Ba<sub>4</sub>PtAg in #12 by HSE06 => formation energy -0.43 eV per atom
Mn<sub>4</sub>ZnGaC<sub>2</sub> in #187 by r2SCAN (remark: doubtful: two programs disagree under PBEsol) => formation energy -0.16 eV per atom